r2SCAN with HSE06 band edges predicts that interstitial Fe in WO3 (P21/c) (in the growth that favours it most, with chemical potentials relative to the elements of -0.79 eV for Fe) (remark: a lower state may be missing; an unsure finite-size correction; not checked against measurements) has a formation energy E_f of the defect with charge +5 for a Fermi level at the top of the valence band of -9.10 eV. DD-PBE0 on HSE06 geometries gives the phosphorus-beryllium pair (P_Si–Be_Si) in 4H-silicon carbide (P6_3mc, hexagonal) (4H polytype, charge 0, spin 1/2, on the hexagonal site of Si and the quasi-cubic site of Si, about C1 symmetry, nucleus: Si with 4 C at 1.86 to 1.90 Å, 1.86 Å from the atom with the most spin, the highest in isotropic coupling's size of 3 such) an integrated spin magnetization in the atom's Voronoi volume of 0.008 electrons. r2SCAN predicts that the nitrogen-aluminum pair (N_B–Al_B) in hexagonal boron nitride (at the measured lattice, charge +2, atom: Al with 4 N at 1.74 to 1.99 Å, part of the defect) has a net Bader charge on Al in the ground state of 2.41 e. LAK on r2SCAN geometries predicts that an In atom (bonded to 5 O at 2.10 to 2.19 Å) in amorphous In-Zn mixed oxide with a molar In-to-Zn ratio of 1:5 (quenched sample no. 4, free of defects) (remark: such values missed their lab check, which had only other elements; a learned potential made the glass) has a ¹¹⁵In quadrupolar coupling constant C_Q of 125 MHz. dielectric-dependent r2SCAN hybrid on r2SCAN geometries predicts that vanadium interstitial at the 90° Shockley partial in silicon (Fd-3m, cubic) (Burgers vector 1/6⟨112⟩, line along ⟨110⟩, glide plane (111), core structure: glide set, with the single-period reconstruction, one defect per 15.4 Å of line) (remark: the same calculation in r2SCAN missed its lab check; the clean core has a lower form, which was corrected for) has a segregation energy to the dislocation for charge state +1, sign chosen so that positive means attraction of 0.22 eV. r2SCAN gives Si on As's site next to a vacancy of Ga in zinc-blende GaAs (F-43m) (charge -2, C3v symmetry, atom: the defect's Si, with 3 Ga as neighbours) (remark: a nearby empty level may soften the modes too much) a largest eigenvalue of the on-site force-constant matrix (all other atoms held fixed) of 11.7 eV/Å², a self-force constant along the middle principal axis with the rest of the lattice frozen of 11.7 eV/Å² and an on-site IFC (softest axis, other atoms fixed) of 2.29 eV/Å². PBEsol predicts that barium-doped Hf0.5Zr0.5O2, antipolar orthorhombic phase (Pbca), 3.12% of cation sites doped, 1.56% of oxygen sites vacant as compensation (in-plane lattice fixed to the polar phase's (111) plane at -2% biaxial strain, most stable orientation of this phase, one Zr16Hf15BaO63 special quasirandom structure) (remark: not checked against measurements) has a min(apc, bpc, cpc) of 4.984 Å, an intermediate edge length of the pseudocubic cell of 5.061 Å and a longest pseudocubic lattice constant of 5.216 Å. HSE06 gives a Ga vacancy near the interface of pseudomorphic Al0.5Ga0.5N on GaN(0001) (3.6 Å into the GaN from interface 1, the Ga face, (0001), of GaN against Al0.5Ga0.5N, at a site bonded to 4 N) (remark: one site in one model) a net spin polarization N↑ − N↓ in charge state -3 of 0.00 μ_B and a smallest N-N interatomic distance across the vacant site (charge state -3) of 3.48 Å. LAK on r2SCAN geometries predicts that an O atom (neighbours Ga at 1.86 Å (which has 4 O), Ga at 1.89 Å (4 O), Ga at 1.98 Å (4 O); 1.81 Å from the defect) at an O vacancy (charge +2; the missing O was bonded to 3 Ga; nearest metals Ga at 1.8 Å, Ga at 2.4 Å, Ga at 2.6 Å, Ga at 2.9 Å and Ga at 3.3 Å) in amorphous Ga-Zn mixed oxide with a molar Ga-to-Zn ratio of 5:1 (remark: such values missed their lab check; a learned potential made the glass; includes a lasting rearrangement of the glass) has a ¹⁷O quadrupolar coupling constant C_Q of 5.35 MHz and an EFG asymmetry parameter η of 0.40. PBEsol predicts that the band of the symmetric Si-C stretch of CH3 bonded to Si (one mode per cell) at the reacting site after the step SiMe3(NMe2) → SiMe3* + NMe2* on clean Cu(111) surface (0.9 nm² per periodic cell) (remark: not checked against measurements; the product may have lower forms) has an IR intensity per cell from the dynamic dipole normal to the surface of 5.1 km/mol. G0W0@ωB97X-D3(BJ)//ωB97X-D3(BJ) predicts that gaseous ReO2F (name: fluorodioxorhenium) (remark: not checked against measurements) has an ionisation energy of occupied level 1, counted from the highest, degenerate levels grouped of 10.0 eV, an ionisation energy of occupied level 2, counted from the highest, degenerate levels grouped of 12.9 eV, an ionisation energy of occupied level 3, counted from the highest, degenerate levels grouped of 13.8 eV, an ionisation energy of occupied level 4, counted from the highest, degenerate levels grouped of 13.9 eV, an ionisation energy of occupied level 5, counted from the highest, degenerate levels grouped of 15.0 eV and an ionisation energy of occupied level 6, counted from the highest, degenerate levels grouped of 15.1 eV. rev-vdW-DF2 gives a bilayer of MoSiGeN4 (N-Si-N-Mo-N-Ge-N from the bottom) on MoSiGeN4 (N-Ge-N-Mo-N-Si-N from the bottom) in AbBcBbA CbBaBbC stacking (sites lettered from the bottom, anions in capitals) (remark: not checked against measurements) a calculated E_gap of 1.33 eV. harmonic transition-state theory on RPBE//rev-vdW-DF2 gives the reaction Si3H8* → SiH3SiH2* + SiH3* on Co/Si-terminated CoSi(100) precovered with 1.3 iPr-amd per nm² (1.56 nm² cell, iPr-amd: N,N'-diisopropylacetamidinate) (remark: an adsorbate has partly split; an adsorbed state may be short-lived; it may split as it lands) a base-10 logarithm of the forward reaction rate constant in s⁻¹ at 200 °C of 8.0, a base-10 logarithm of the forward reaction rate constant in s⁻¹ at 300 °C of 8.9 and a base-10 logarithm of the forward reaction rate constant in s⁻¹ at 400 °C of 9.5. PBEsol gives rock salt Al0.75Sc0.25N with Ca on 8.33% of the cation sites and Hf on 8.33% of the cation sites (stress-free, one quasi-random Al28Sc12Hf4Ca4N48 cell) (remark: the same calculation in HSE06 missed its lab check) a calculated E_gap (counting any defect levels) of 0.56 eV. HSE06-D3(BJ)//r2SCAN+rVV10 gives the reaction Ga* + 3 F* + 3 Zn(C2H5)2(g) → Ga vacancy + Ga(C2H5)3(g) + 3 ZnF(C2H5)(g) at a top Ga atom (originally bonded to 5 F) on GaF3(01-12), fivefold site (2.01 nm² slab cell) (remark: r2SCAN+rVV10 missed its lab check on which materials etch) an overall reaction energy per removed atom of 3.47 eV. r2SCAN predicts that gallium antimonide (F-43m, cubic) ([221] tensile deformation with full transverse and shear relaxation) has a tensile stress (true) at 1% extension of 0.93 GPa, a tensile stress (true) at 2.5% extension of 2.28 GPa, a tensile stress (true) at 5% extension of 4.32 GPa, a tensile stress (true) at 7.5% extension of 6.02 GPa, a tensile stress (true) at 10% extension of 7.40 GPa and a tensile stress (true) at 12.5% extension of 8.51 GPa. DD-r2SCAN gives Ba on Hf's site next to F on O's site in monoclinic HfO2 (P21/c) (on the O site with 3 Hf neighbours at a mean 2.08 Å, net spin 1 μB at charge 0 and 0 μB at charge -1) (remark: one charge is never the lowest (negative U); the host also self-traps holes; such barriers missed their lab check, and real ones can be far lower) a nonradiative hole capture barrier in the Marcus approximation, charge state -1 before capture of 0.02 eV. RPBE on rescaled r2SCAN geometries predicts that a free-standing wire, 0.42 nm across and running along [110], of molybdenum (Im-3m, cubic) (4-atom repeat unit, axial transport at 300 K) (remark: not checked against measurements) has a ballistic conductance of 4.01 G₀, a Sharvin conductance per unit cross section GSh/A of 2.18 ×10¹⁵ S/m², a (G_bal/A)/(G_bal/A)_bulk of 1.87 and a conductivity ratio σ/σ_bulk assuming equal, constant relaxation times of 1.61. r2SCAN on r2SCAN+rVV10 geometries gives a surface O atom (bonded to Si, and to Co of the adsorbate; 0.4 Å below the adsorbate-free surface's top heavy atom) beside the adsorbed product of the step O-H* + Co(iPr-amd)2 → O-Co(iPr-amd)* + HiPr-amd (iPr-amd = N,N'-diisopropylacetamidinato) on α-cristobalite SiO2(101) surface with 4.9 single silanol groups per nm² (adsorbate coverage of 0.61 per nm²) (remark: the product may have lower forms) a net Bader charge of the oxygen atom in the ground state of -1.48 e and an O Bader charge (core-hole state, incl. hole charge) of -0.85 e. r2SCAN+rVV10 on rescaled rev-vdW-DF2 geometries gives hydrogen incorporated at one Si lattice site 5.6 Å beneath the ZrSi2(021) surface (Si-terminated) (axes c < a < b, H sits at the side of the vacancy, whose formation is included) (remark: the same calculation in rev-vdW-DF2 missed its lab check on pure metals) a substitutional formation energy of H on the Si site relative to ½ H2(g) and bulk Si of 1.52 eV. HSE06 ΔSCF on r2SCAN+rVV10 geometries gives a surface Si atom (bonded to 3 N, and to C of the adsorbate; 0.2 Å below the adsorbate-free surface's top heavy atom) beside reacted SiHMe3 (split into C2H7Si (on N and Si) and CH3 (on Si)) on beta-Si3N4 (0001) (clean surface) (adsorbate coverage of 0.67 per nm²) (remark: its lab check passed, but had no case like this; the surface is metastable, as it has a lower form; other products may be lower) an EB(Si 2p3/2) (adsorbate-free surface E_vac = 0, calibrated to one experimental line) of 107.16 eV and a XPS chemical shift of Si 2p3/2 from the substrate component of 0.35 eV. r2SCAN+rVV10 predicts that Ga-doped polar orthorhombic Hf0.75Zr0.25O2 (Pca2₁) with Ga on 12.5% of cation sites and charge-compensating vacancies on 3.12% of O sites (σ = 0, Hf21Zr7Ga4O62 SQS (one configuration), monodomain, direction 1 = longest axis, direction 3 = +P defined from the fluorite structure) has a clamped-ion piezoelectric coefficient e33 of 0.43 C/m2, an internal-strain part of the piezoelectric stress constant e33 of -1.75 C/m2 and a clamped-ion elastic modulus C33 of 443 GPa. PBEsol on rescaled r2SCAN geometries gives a free-standing 1.53 nm thick (111) film of Al2Sc (Fd-3m) (13 atomic layers, both faces Al-terminated and cut 1.64 Å above the next Sc layer) an electronic density of states at the Fermi energy, N(EF) of 0.500 states/(eV atom). ωB97X-D3(BJ) gives the transition state of the gas-phase protolysis MoO2(acac)2 + H2O2 → MoO2(acac)(OOH) + Hacac (singlet path; Hacac: acetylacetone (enol), acac: acetylacetonate) a forming H–O bond length of 1.24 Å and a Mayer bond order (MBO) of the H–O bond being formed of 0.48. optB86b-vdW gives a bilayer of GaSe-type Ga2SSe (Se-Ga-Ga-S from the bottom) on PtSe2 in AbC AbbA stacking (sites labeled bottom to top, uppercase for anions and lowercase for cations, strained to the same lattice parameter) (remark: not checked against measurements) a VB edge position relative to E_vac on the upper side of -5.659 eV and a conduction band edge Ec relative to the vacuum level on the upper side of -4.496 eV. r2SCAN + one-dimensional multiphonon theory with HSE06 coupling gives manganese incorporated on the aluminum sublattice (Mn_Al) in wurtzite aluminum nitride (total magnetization (μB): 4 for q = 0, 5 for q = -1) (remark: from an extrapolated curve; other routes probably dominate; such values missed their lab check badly, and real capture can be far faster) a direct multiphonon hole capture cross-section at 300 K, charge state -1 of 1.3e-17 cm². LAK on r2SCAN geometries gives an O atom (bonded to 3 In and 1 Ga at 1.86 to 2.50 Å) in amorphous In-Ga mixed oxide with a molar In-to-Ga ratio of 2:1 (quenched sample no. 4, free of defects) (remark: such values missed their lab check; a learned potential made the glass) a ¹⁷O quadrupolar coupling constant C_Q of -3.09 MHz. rev-vdW-DF2 predicts that the reaction (CH3)2NNH2* → N(CH3)2* + NH2* on Ir(111) precovered with 7.8 CO per nm² (1.03 nm² cell) (remark: this method missed its lab check on clean surfaces' barriers; the layer rearranges into a higher form than its reference, and a lower one may exist; any barrier to entering the layer is left out) has a transition-state energy referenced to the vapour-phase reactant of -0.43 eV. HSE06 predicts that monoclinic HfO2:(N,H) (P21/c, N on 3.12% and H on 3.12% of anion sites) (supercell of Hf32O60N2H2, σij = 0 for all components) (remark: not checked against measurements) has a one third of the trace of the optical dielectric tensor of 4.36. r2SCAN gives a Zn atom (bonded to 4 O; 2.89 Å from the defect) at interstitial H (charge +1; as a hydroxyl; nearest metals Zn at 2.3 Å, Zn at 2.4 Å, Zn at 2.8 Å, Zn at 2.9 Å and In at 2.9 Å) in amorphous 1:3:6 indium-gallium-zinc oxide (remark: not checked against measurements; a learned potential made the glass; without the cell's charged background, about 0.2 eV higher per unit of positive charge; with the core hole its sign may differ) an initial-state zinc 1s core-electron binding energy minus its mean value in the film without defects of 0.15 eV and a defect-induced initial-state shift in the Zn 1s binding energy of the same atom of 0.12 eV. r2SCAN+rVV10 predicts that wurtzite ZnO doped with 8.33% Cd on the cation sites (uniform switching path through layered-hexagonal, (0001) film, ε_biax = +1%, one quasirandom Zn44Cd4O48 cell) has a V/N_cation at the transition state of 22.44 Å^3, a transition-state c/a ratio of 1.456 and a calculated E_gap (at the transition state) of 1.25 eV. ωB97M-V/C-PCM//B3LYP-D4 predicts that the aqueous oxidation of the Si-B bond of SiF3-BH3⁻ (a cluster model of boron-doped silicon) by peracetic acid (stepwise oxidative pathway, 1 M etchant, 3 added explicit waters) (remark: this method missed its lab check) has a ΔG of the reactant complex vs. separated reactants (25 °C) of 31.3 kJ mol⁻¹, a free energy ΔG of the reaction intermediate referenced to infinitely separated reactants (adduct, 25 °C) of 104.1 kJ mol⁻¹, a G(TS2) − G(separated reactants) at 25 °C (TS2: B–O formation, Si–B and O–O cleavage, H transfer) of 125.5 kJ mol⁻¹ and a Gibbs free energy change from the separated reactants to the product complex at 25 °C of -425.8 kJ mol⁻¹.